Simulation summary

cotunnite-type lead dibromide was studied in r²SCAN+rVV10, where its linear pressure coefficient of Eg equals 26.0 meV/GPa, its calculated band-gap deformation potential dE_g/d ln V equals -0.69 eV, its calculated change in the smallest direct energy gap per unit volumetric strain equals -0.76 eV and its K equals 26.5 GPa.
Ba2AcSbO6 [R-3] was studied in r2SCAN meta-GGA, where its hull distance equals 0.0 meV per atom, its atomisation energy per atom equals 5.53 eV/atom, its density equals 7.12 g cm⁻³ and its SOC-corrected formation energy equals -2.808 eV/atom.
KAl3Si3O10(OH)2 [No. 9] was studied in r2SCAN meta-GGA, where its calculated minimum direct band gap equals 5.63 eV.
Within r2SCAN meta-GGA, Y4PdIn3 [No. 123] is found to have a second-order elastic constant C11 of 94.6 GPa, a second-order elastic constant C12 of 49.5 GPa, a second-order elastic constant C13 of 60.1 GPa, a second-order elastic constant C33 of 84.3 GPa, a second-order elastic constant C44 of 41.8 GPa and a second-order elastic constant C66 of 40.0 GPa.
Ba3Ac2PuN6 [C2/m] was studied in HSE06 hybrid DFT, where its calculated minimum direct band gap equals 1.00 eV.
ZnInGaTe4 [I-4] was studied in r²SCAN+rVV10, where its bulk modulus K equals 34 GPa.
Bi10O12(SeO4)3 [No. 5] was studied in r²SCAN + SOC, where its valence-band spin splitting equals 19 meV, its magnitude of the conduction-band spin splitting equals 46 meV and its conduction-band spin-splitting constant α equals 0.33 eV Å.
Ba2InO4 [No. 139] was studied in r2SCAN meta-GGA (remark: metallic, and in good metals electrons carry most of the heat), where its bulk/shear modulus ratio equals 2.26, its compressional wave velocity equals 4.91 km s⁻¹, its transverse wave speed cT equals 2.59 km s⁻¹, its mean sound speed equals 2.90 km s⁻¹, its θD equals 336 K and its amorphous limit of the lattice thermal conductivity equals 0.85 W m⁻¹ K⁻¹.
Within r2SCAN meta-GGA, Mg6NiCu5 [No. 71] is found to have a bulk resistivity times mean free path along the axis where the product is largest of 9.84 ×10⁻¹⁶ Ω m².
Within r2SCAN meta-GGA, TmMn6Sn6 [No. 191] is found to have a bulk modulus K of 65 GPa.
Within r2SCAN meta-GGA, CuSc5Se4 [No. 87] is found to have a Re(ε) at 633 nm of -0.48 and an ε2 at 633 nm of 9.1.
Within r2SCAN meta-GGA, TaNiB [No. 63] is found to have an absorption cross section per particle volume (C_abs/V) for a small sphere immersed in water, 400 to 700 nm of 11 μm²/μm³ and an absorption cross section per particle volume (C_abs/V) for a small sphere immersed in water, 700 to 1350 nm of 3.8 μm²/μm³.